PBEsol+DMFT gives the (001) MnAl2Ge surface in Cmcm (15.7 Å slab) a maximum long-time d-shell magnetic moment in the paramagnetic phase of 0.742 μ_B, a largest unscreened (instantaneous) d-shell local moment of 2.043 μ_B and a quasiparticle mass renormalization of 1.917. DFT (PBEsol) predicts that the (110) CdHg2Te3 surface in F222 (9.0 Å slab) has an average nearest-neighbor distance of 2.834 Å, a distance between the top and bottom atomic planes of the slab of 8.518 Å and a shortest interatomic contact of 2.739 Å. PBEsol+D3(BJ) predicts that the (110) MgGa2 surface in I4/mmm (8.6 Å slab) (remark: doubtful: it includes the strain energy of another functional's geometry) has a surface energy γ of 1.01 J/m2. r2SCAN meta-GGA gives a neutral indium-on-silicon antisite defect (In_Si) in Ca5InSi2 in Fmmm (32-atom supercell) (remark: doubtful: a label or description may not fit the structure that was computed) a mean outward relaxation of the nearest neighbours around the defect of 0.080 Å.